Calculated properties

With DFT (r2SCAN), we obtain for interstitial N in triclinic Gd3Y5O12 (P1) (remark: with one O atom pushed out of its site) a binding energy of a single interstitial N atom of -3.67 eV and an excess volume of the cell with one added N atom over the pristine cell of 6.8 Å3.
Calculations on a (310)-oriented antiperovskite Sc3SnC surface with DFT (r2SCAN) yield a work function Φ of 3.11 eV.